{"compound": "GaPdZrLi", "space_group": "F-43m", "method": "DFT (r2SCAN)", "heat of formation [eV/atom]": -0.69}